Simulation summary

K2NaN9 in C2/m | rev-vdW-DF2 (remark: doubtful: it includes the strain energy of another functional's geometry) | energy of mixing from KN3 and NaN3 in the R-3m structure: 4.634 meV/atom